Computed values

* MnFe2 (space group #12), under biaxial strain of +1.5% in the (001) plane, other dimensions fixed: MEAM (force field) energy relative to the unstrained cell 5.112 meV/atom, mean in-plane stress, positive in tension 4.384 GPa